First-principles data

* KNa$_{2}$NbO$_{4}$ (Pc, monoclinic): DFT-r2SCAN density 2.86 g/cm³, energy above competing phases 44 meV/atom, cohesive energy 4.97 eV/atom
* ScNiAl$_{4}$Si$_{2}$ (R-3m, rhombohedral): DFT-r2SCAN density 3.24 g/cm³, cohesive energy 4.48 eV/atom, states at Fermi level 0.21 per eV per atom
* CaAlBO$_{4}$ (I-4, tetragonal): DFT-PBE density 2.95 g/cm³, energy above competing phases 174 meV/atom, cohesive energy 6.17 eV/atom
* LuMgScSe$_{4}$ (Imma, orthorhombic): DFT-r2SCAN density 5.14 g/cm³, cohesive energy 4.76 eV/atom
* Hf$_{2}$OF$_{6}$ (I4/mmm, tetragonal): DFT-PBE density 5.78 g/cm³, energy above competing phases 82 meV/atom, cohesive energy 6.14 eV/atom
* PdAu$_{2}$Ga$_{6}$ (I4/mmm, tetragonal): DFT-r2SCAN density 9.21 g/cm³, cohesive energy 3.40 eV/atom, states at Fermi level 0.34 per eV per atom
* MnRuOBr$_{4}$ (P2/m, monoclinic): r2SCAN+U+rVV10 density 4.84 g/cm³, energy above competing phases 23 meV/atom
* rhombohedral Sb$_{2}$Te$_{3}$ (R-3m, rhombohedral): rev-vdW-DF2 density 6.35 g/cm³, states at Fermi level 0.00 per eV per atom; vs expt.: density = 6.57 g/cm³
* Sr$_{3}$FeO$_{5}$ (Immm, orthorhombic): r2SCAN+U density 5.15 g/cm³, energy above competing phases 87 meV/atom, states at Fermi level 0.30 per eV per atom
* FeNiGa (P6$_{3}$/mmc, hexagonal): DFT-r2SCAN density 8.39 g/cm³, cohesive energy 4.25 eV/atom, states at Fermi level 0.708 per eV per atom
* Cs$_{2}$Ag$_{2}$BrCl$_{5}$ (I4mm, tetragonal), nonmagnetic calculation: HSEsol density 4.50 g/cm³
* Sr$_{3}$CoFeO$_{7}$ (I4mm, tetragonal): r2SCAN+U density 5.46 g/cm³, energy above competing phases 24 meV/atom, states at Fermi level 0.08 per eV per atom